Calculated properties

Calculations on CrPtNi3 (C2/m, no. 12) with BEEF-vdW yield an electronic density of states near the Fermi level (within about 0.2 eV) of 1.546 states/eV per atom.

With r2SCAN+rVV10, we obtain for the (101) surface plane of Sc5Ru4Ga (P4/mmm, no. 123) (9.4 Å film) an electronic density of states near the Fermi level (within about 0.2 eV) of 0.706 states/eV per atom.